crystal & symmetry & case & theory & remark & result \\
\hline
dangling bond on Si back-bonded to one Ge, one O and one Si near the interface between SiO₂ and Si₀.₅Ge₀.₅(001) strained to the Si lattice & - & 0.7 Å into the Si0.5Ge0.5 from interface 2, total charge 0, reaction: Si• + HF → Si-F + H & RPBE & one path at one site in one model; the released atom ends up bonded, not free; an end point may not be fully relaxed; the path dips below its start; the path dips below its end; not checked against measurements & total-energy change from initial to final state -0.99 eV \\
the reactant complex of the gas-phase ligand exchange ReCl5 + AlI3 → ReCl4I + AlClI2 & - & triplet & ωB97X-D3(BJ) & - & ΔS(298 K, 1 bar) relative to separated reactants -162.9 J/(mol K); Hirshfeld charge of the first reactant fragment 0.35 e; excess of spin-up over spin-down electrons on the first reactant's atoms 1.98 \\
Rh(CH₂CHCH₂)(CO)₂ + CH₃CH₂OH → Rh(CH₃CH₂O)(CO)₂ + CH₃CHCH₂ (gas-phase protonolysis) & - & - & ωB97M-V//ωB97X-D3(BJ) & this method missed its lab check on activation energies; the saddle lies below the separated products & ΔH‡(298 K) relative to separated reactants on the singlet surface 58.6 kJ/mol \\
interphase-boundary diffusion of F along coincidence-matched W(110)/N-terminated TiN(111) & - & 14:13 heterointerface supercell, azimuthal angle 0.8°, misfit strain of 0.8% and -2.2% accommodated in TiN & RPBE & the same calculation in r2SCAN missed its lab check; an idealized interface; metastable, as the host can rebuild around the defect & energy barrier for interstitial fluorine migration parallel to [1̄11] 1.72 eV; energy barrier for interstitial fluorine migration parallel to [11̄2] 1.72 eV \\
bilayer of PtSSe (Se-Pt-S from the bottom) on PtSSe (S-Pt-Se from the bottom) in AbC AbC stacking & - & sites labeled bottom to top, uppercase for anions and lowercase for cations & HSE06 on r²SCAN+rVV10 geometries & not checked against measurements & calculated VBM–CBM gap 1.68 eV \\
an extra H atom in amorphous Ru70Ta30 & - & in one cell, at the most stable site, with nearby atoms Ru 1.79, Ru 1.88, Ta 2.11, Ta 2.24 Å away, without zero-point energy & PBEsol on rescaled r²SCAN geometries & the same calculation in r2SCAN missed its lab check on diffusion barriers; a learned potential made the glass & solution energy E_sol at the lowest-energy site (per atom, referenced to H₂ gas) -0.27 eV \\
Al(C₂H₅)₃ adsorbed on the C₂H₅-precovered Al-terminated Al₃Ta(110) surface (5.0 C₂H₅/nm²) & - & lateral cell area: 1.4 nm² & RPBE//rev-vdW-DF2 & the same calculation in rev-vdW-DF2 missed its lab check on clean surfaces; it may split as it lands; an adsorbed state may be short-lived; it binds differently on the clean surface & adsorption energy relative to that on the clean surface (positive = destabilized) 0.34 eV \\
A-type La₂O₃ & - & defect pair of a N dopant on an O site and a vacant La site, charge -3, spin 1/2, on the O site with 6 La at a mean 2.73 Å, about C1 symmetry, nucleus: O with 4 La at 2.35 to 2.46 Å, 4.32 Å from the atom with the most spin & r²SCAN on HSE06 geometries & - & oxygen-17 quadrupole coupling constant (QCC) -0.51 MHz; spin density integrated over the atom's Voronoi cell 0.004 electrons \\
HCOOH(a) → CHOH(a) + O(a) on the Ru(0001) surface with a preadsorbed fluorine density of 11.8 atoms/nm² & - & lateral cell area: 1.02 nm² & rev-vdW-DF2 & - & O–C distance in the transition state, breaking bond 1.58 Å; imaginary frequency of the transition state (magnitude, rigid slab) 332 cm^-1; Q_ads^TS (Bader, net) -0.17 e; zero-point vibrational energy correction to the forward reaction barrier -0.08 eV \\
hafnon (HfSiO₄) & - & defect pair of a B dopant on a Si site and an Y dopant on a Hf site, charge -1, spin 1/2, about Cs symmetry, nucleus: O with 1 Si at 1.63 Å and 2 Hf at 2.12 to 2.24 Å, 4.56 Å from the atom with the most spin, mean of 2 alike & HSE06 & - & principal component of A(¹⁷O) with the smallest absolute value -0.03 MHz; intermediate-magnitude principal value of the ¹⁷O hyperfine tensor 0.11 MHz; ¹⁷O HFC principal value Aii (greatest in magnitude) -7.35 MHz; core spin-polarisation contribution to A_iso(¹⁷O) 1.85 MHz \\
homogeneous gas reaction In(CH₃)₃ + O → In(CH₂)(CH₃)₂ + OH (abstraction by O) & - & - & transition-state theory with Eckart tunneling on CCSD(T)//ωB97X-D3(BJ) & this method's rates of abstraction were about tenfold off measurements; in ωB97M-V at 300 °C it's limited by collisions, so only an upper bound; overstated, as the saddle lies below the reactants; the pair may be trapped as a complex; its basis overbinds saddles with such heavy atoms, so the barrier is probably too low & log₁₀ of the rate coefficient in cm³ molecule⁻¹ s⁻¹ at 100 °C in the high-pressure limit -9.2; log₁₀ of the rate coefficient in cm³ molecule⁻¹ s⁻¹ at 200 °C in the high-pressure limit -9.2; log₁₀ of the rate coefficient in cm³ molecule⁻¹ s⁻¹ at 300 °C in the high-pressure limit -9.2; log₁₀ of the rate coefficient in cm³ molecule⁻¹ s⁻¹ at 400 °C in the high-pressure limit -9.1 \\
a shorted capacitor of polar (Pca21) Hf0.5Zr0.5O2 (001) between RuAl(110) electrodes & - & 8 cation planes thick, ordered alloy, CsCl-type RuAl strained to fit the film, abrupt single-domain model, polarization counted from cubic fluorite, with 1/2 O added and 1/2 H added for each outermost cation at its top interface, polarized away from the top interface & r²SCAN+rVV10 & not checked against measurements & polarisation perpendicular to the film for its central atomic structure at E = 0, relative to Fm-3m fluorite 55.2 μC cm⁻²; electric displacement field (D) at the film midplane 55.5 μC cm⁻²; out-of-plane strain εzz in the middle of the film (vs. bulk at the same in-plane lattice constants) -0.1 %; average out-of-plane polar off-centering of cations relative to anions in the bulk 0.29 Å \\
Cl substituting for Al at the Σ3 (112)[11̄0] symmetric tilt grain boundary of L1₂ Al₃Sc & - & boundary loaded with 0.61 solute atoms per nm² & LAK + Landauer transport & the same calculation in r2SCAN missed its lab check on pure metals' clean boundaries; may not be converged & increase in resistance-area product over the clean boundary 0.15 fΩ m²; area-specific resistance 1.92 fΩ m²; average electron reflection coefficient 51.9 %; specific Landauer conductance (per unit area) 0.2698 ×10¹⁵ S/m² \\
CH₃CH₂OH(ads) → CH₃CHOH(ads) + H(ads) on Mo(110) at a (CH₃)₃CN precoverage of 2.9 nm⁻² & - & lateral cell area: 1.75 nm² & harmonic transition-state theory on optB88-vdW//rev-vdW-DF2 & the same calculation in rev-vdW-DF2 missed its lab check on clean surfaces' barriers; any barrier to entering the layer is left out & log10 of the reactive sticking coefficient at 300 °C, neglecting site blocking by the layer -4.8 \\
interstitial H in amorphous In-Mg oxide (In:Mg = 5:1) & - & 145-atom sample no. 4 & r2SCAN & a learned potential made the glass; not checked against measurements; the RPA puts such levels lower in energy & depth of the (+1/-1) level below the conduction band edge with each charge state at its most stable site and only the hydride counted at -1 -1.27 eV; defect level +1/-1 below EC (positive = below the CBM), with each charge state at its minimum-energy site -0.89 eV \\
sapphire (Al₂O₃) & - & defect pair of a Cl dopant on an O site and a La dopant on an Al site, charge +1, atom: Al with 5 O at 1.78 to 2.01 Å and 1 Cl at 2.14 Å, 2.1 Å from the defect & PBEsol ΔSCF on r²SCAN geometries & such values missed their lab check, which had only other elements & Al 2p binding energy shift with respect to the pristine bulk 0.35 eV \\
amorphous In-Ga oxide (In:Ga = 2:1) & - & H atom (of a hydroxyl; nearest O at 0.991 and 1.75 Å; its O has In at 2.16 Å (which has 6 O), In at 2.27 Å (6 O), In at 2.32 Å (6 O)) at interstitial H (charge -1; as a hydroxyl; nearest metals In at 2.5 Å, In at 2.7 Å, In at 2.7 Å, In at 2.7 Å and In at 2.8 Å) & HSE06 on r²SCAN geometries & such values missed their lab check, which had only other elements; a learned potential made the glass; metals trap two of the electrons, and in HSE06 such forms are almost never as stable as charge +1; includes a lasting rearrangement of the glass & ²H quadrupole coupling constant C_Q 0.214 MHz; quadrupole asymmetry parameter η 0.06 \\
wurtzite AlN & P63mc & Pt on Al's site, charge -1, spin 1, about Cs symmetry, nucleus: N with 4 Al at 1.90 to 1.91 Å, 3.05 Å from the atom with the most spin & HSE06 & - & smallest-magnitude principal value of the ¹⁴N hyperfine tensor 5.41 MHz; principal component of A(¹⁴N) with the second-largest magnitude 5.53 MHz; largest-magnitude principal value of the ¹⁴N hyperfine tensor 8.55 MHz; core-polarization contribution to the ¹⁴N isotropic hyperfine coupling constant -0.87 MHz \\
bare m-HfO₂(1̄11) & - & band of the rock of CH3 bonded to Si (the highest in wavenumber of 3 such; 2 modes per cell) at the reacting site after the step SiMe2(NMe2)2 → SiMe2(NMe2)* + NMe2*, A_cell = 1.3 nm² & r²SCAN+rVV10 & such values missed their lab check in r2SCAN+rVV10; the product may have lower forms & intensity-weighted ⟨ν̃_harm⟩ 836 cm^-1; ω_harm (D in place of H) 708 cm^-1 \\
a-Si₃N₄ with 4.3 NH₂ sites/nm² and 4.3 NH sites/nm² & - & band of the rock of NH2 bonded to Si (mixed with the Si-N stretch of NH2 bonded to Si; the lower in wavenumber of 2 such; 3 modes per cell) at the reacting site before the step N-H* + SiMe3(NMe2) → N-SiMe3* + HNMe2, A_cell = 1.2 nm² & PBEsol & such values missed their lab check in r2SCAN+rVV10; one small patch, and a learned potential made the glass & intensity-weighted ⟨ν̃_harm⟩ 845 cm^-1 \\
MFM capacitor at V = 0 (film: Pca21 Hf₀.₅Zr₀.₅O₂ (001), both electrodes: TiN (111) with Ti termination) & - & 8 cation planes thick, ordered alloy, rock-salt TiN strained to fit the film, abrupt single-domain model, polarization counted from cubic fluorite, with Nb in place of all the outermost cations and 1/2 O added for each outermost cation at its top interface & LDA on r²SCAN+rVV10 geometries & not checked against measurements; such voltages were far off in lab checks, mostly with the wrong sign & built-in voltage (ΦBn,top − ΦBn,bottom)/q at D = 0 0.84 V \\
AlCl₂I adsorbed on θ-CuAl₂(101) (Al/Cu-terminated) & - & - & RPBE//rev-vdW-DF2 & the same calculation in rev-vdW-DF2 missed its lab check & surface binding energy of the adsorbate, Eb (negative if bound) -0.83 eV; formation energy referenced to solid Al and gas-phase HCl, HI and H₂ -3.64 eV \\
the reaction Ni(CH2CHCH2)2* → Ni(CH2CHCH2)* + CH2CHCH2* on Si-terminated NiSi2(111) precovered with 7.8 Cl per nm² & - & 1.15 nm² cell & rev-vdW-DF2 & the surface itself rearranges; the layer rearranges into a higher form than its reference, and a lower one may exist & Ni–C distance in the transition state, breaking bond 2.71 Å; imaginary frequency of the transition state (magnitude, rigid slab) 39 cm^-1; Q_ads^TS (Bader, net) 0.11 e; zero-point vibrational energy correction to the forward reaction barrier 0.02 eV \\
amorphous In-Ga-Zn-O (In:Ga:Zn = 5:1:6) & - & O atom (of a hydroxyl; neighbours Zn at 2.01 Å (which has 4 O), In at 2.21 Å (6 O), In at 2.22 Å (6 O); H at 0.984 Å; 0.98 Å from the defect) at interstitial H (charge +1; as a hydroxyl; nearest metals Zn at 2.4 Å, Ga at 2.5 Å, In at 2.7 Å, In at 2.7 Å and In at 3.0 Å) & r²SCAN with half a core hole & such values missed their lab check; a learned potential made the glass; includes a lasting rearrangement of the glass & O K-edge NEXAFS onset shift referenced to the same atom without the defect 1.66 eV; O K-edge absorption centroid shift relative to the same atom without the defect 1.42 eV \\